Calculated properties

r2SCAN+SOC run on Ni2Pd4Zn in C2/m finished: μ_orb of Ni (spins ∥ [1 0 −0.23]) = 0.088 μB
r2SCAN+SOC run on orthorhombic BaMn₂O₃ in Immm, #71 finished: μ_orb of Mn (spins ∥ [−0.48 1 0]) = 0.001 μB, orbital contribution to the Mn magnetic moment with spins oriented along the c axis = 0.002 μB
r2SCAN+SOC run on tetragonal FeNi₁₂Ge₃ in P4/mmm, #123 finished: orbital contribution to the Fe magnetic moment with spins oriented along the c axis = 0.050 μB, orbital moment μL of Fe for spins parallel to the a axis = 0.048 μB
r2SCAN+SOC run on rhombohedral Ca₃MnNi₈ in R3m, #160 finished: orbital contribution to the Mn magnetic moment with spins oriented along the c axis = 0.011 μB, orbital moment μL of Mn for spins parallel to the a axis = 0.012 μB
r2SCAN+SOC run on tetragonal VCrMn₂ in P4/mmm, #123 finished: orbital contribution to the Cr magnetic moment with spins oriented along the c axis = -0.015 μB, orbital contribution to the Mn magnetic moment with spins oriented along the c axis = 0.008 μB, orbital moment μL of Cr for spins parallel to the a axis = -0.015 μB, orbital moment μL of Mn for spins parallel to the a axis = 0.008 μB
r2SCAN+SOC run on tetragonal Fe₂Zn₅ in P4/mbm, #127 finished: orbital contribution to the Fe magnetic moment with spins oriented along the c axis = 0.065 μB, orbital moment μL of Fe for spins parallel to the a axis = 0.053 μB
r2SCAN+SOC run on tetragonal MnFeCo₂ in P4/mmm, #123 finished: orbital contribution to the Mn magnetic moment with spins oriented along the c axis = 0.012 μB, orbital contribution to the Fe magnetic moment with spins oriented along the c axis = 0.048 μB, orbital moment μL of Mn for spins parallel to the a axis = 0.012 μB, orbital moment μL of Fe for spins parallel to the a axis = 0.047 μB
r2SCAN+SOC run on YCrBr6 in C2 finished: μ_orb of Cr (spins ∥ [1 0 0.90]) = 0.015 μB
r2SCAN+SOC run on tetragonal Rb₃Mn₂Cl₂F₅ in I4/mmm, #139 finished: orbital contribution to the Mn magnetic moment with spins oriented along the c axis = 0.002 μB, m_orb(Mn) for M ∥ [1 1̄ 0] = 0.003 μB
r2SCAN+SOC run on monoclinic Tl₂Mn₃S₆ in C2/m, #12 finished: μ_orb of Tl (spins ∥ [0.04 0 1]) = -0.023 μB, Tl orbital moment for magnetization along the b axis = -0.022 μB
r2SCAN+SOC run on CaMnCoC2 in I-4m2 finished: orbital contribution to the Mn magnetic moment with spins oriented along the c axis = 0.004 μB, orbital moment μL of Mn for spins parallel to the a axis = 0.016 μB, orbital moment μL of Co for spins parallel to the a axis = 0.011 μB
r2SCAN+SOC run on orthorhombic Mg₂FeCoGe₂ in Ibam, #72 finished: orbital contribution to the Fe magnetic moment with spins oriented along the c axis = 0.058 μB, orbital moment μL of Fe for spins parallel to the a axis = 0.064 μB